Calculated properties

r2SCAN run on orthorhombic silicon monosulfide [Pnma], (210) slab finished: γ_surf = 0.04 J m⁻²
r2SCAN run on trigonal K2Sr2Si2O7 [P-31m], (10-10) slab finished: γ_surf = 0.76 J m⁻²